{"formula": "model ruthenium native oxide, disordered RuO2 on Ru(0001), OH density 3.8 per nm²", "case": "pentakis(dimethylamido)tantalum adsorbed, in-plane cell area 1.57 nm²", "xc": "r²SCAN+rVV10", "remark": "one patch of a glass that a learned potential made", "shortest distance from the molecule's Ta to the surface's O [Å]": 2.10, "shortest distance from the molecule's N to the surface's Ru [Å]": 2.08, "shortest distance from the molecule's N to the surface's H [Å]": 1.73, "elongation of the molecule's most stretched Ta-N bond on adsorption [%]": 19, "net Bader charge of the adsorbed molecule [e]": 0.55}